| formula | space group | method | result |
|---|---|---|---|
| monoclinic cobalt tantalum telluride Co2TaTe6 | No. 12 | r2SCAN+rVV10 | free-carrier plasma energy without interband screening 1.58 eV; minimum unscreened ħω_p over polarizations 1.00 eV; lowest bulk plasmon energy 18.36 eV; opaque-surface solar absorptance α_sol 53 %; visible light transmission (VLT) through a 10 nm film 31 %; hyperbolic window width 0.00 eV |
| monoclinic AsNiP2Si | No. 8 | DFT-r2SCAN | free-carrier plasma energy without interband screening 4.14 eV; minimum unscreened ħω_p over polarizations 3.78 eV; lowest bulk plasmon energy 19.63 eV; opaque-surface solar absorptance α_sol 54 %; visible light transmission (VLT) through a 10 nm film 28 %; hyperbolic window width 0.00 eV |
| Rh2AuAl8 | C2/m | DFT-r2SCAN | free-carrier plasma energy without interband screening 4.24 eV; minimum unscreened ħω_p over polarizations 3.25 eV; lowest bulk plasmon energy 18.19 eV; opaque-surface solar absorptance α_sol 42 %; visible light transmission (VLT) through a 10 nm film 19 %; hyperbolic window width 0.00 eV |
| Zr5GaSb3 | P63/mcm | DFT-r2SCAN | free-carrier plasma energy without interband screening 2.28 eV; minimum unscreened ħω_p over polarizations 2.20 eV; lowest bulk plasmon energy 17.24 eV; quasi-static Q_LSPR (−ε1/ε2) at 633 nm 0.02; opaque-surface solar absorptance α_sol 44 %; visible light transmission (VLT) through a 10 nm film 27 % |
| Mn2Fe4Ga2C | P4/mmm | DFT-r2SCAN | free-carrier plasma energy without interband screening 4.10 eV; minimum unscreened ħω_p over polarizations 3.76 eV; lowest bulk plasmon energy 17.06 eV; quasi-static Q_LSPR (−ε1/ε2) at 633 nm 0.11; opaque-surface solar absorptance α_sol 43 %; visible light transmission (VLT) through a 10 nm film 26 % |
| rhombohedral intermetallic Sr2LaAl9 | No. 166 | DFT-r2SCAN | free-carrier plasma energy without interband screening 3.73 eV; minimum unscreened ħω_p over polarizations 3.37 eV; lowest bulk plasmon energy 13.16 eV; quasi-static Q_LSPR (−ε1/ε2) at 633 nm 0.39; opaque-surface solar absorptance α_sol 32 %; visible light transmission (VLT) through a 10 nm film 17 % |
| inverse Heusler GaMn2Rh | - | DFT-r2SCAN | free-carrier plasma energy without interband screening 5.05 eV; lowest bulk plasmon energy 14.93 eV; opaque-surface solar absorptance α_sol 47 %; visible light transmission (VLT) through a 10 nm film 30 %; absorptive part ε2 of the interband dielectric function averaged from 800 to 2500 nm 19 |
| orthorhombic LaNiRh2Sc2Sn3 | No. 38 | DFT-r2SCAN | free-carrier plasma energy without interband screening 3.13 eV; minimum unscreened ħω_p over polarizations 2.17 eV; lowest bulk plasmon energy 13.87 eV; opaque-surface solar absorptance α_sol 46 %; visible light transmission (VLT) through a 10 nm film 22 %; hyperbolic window width 0.00 eV |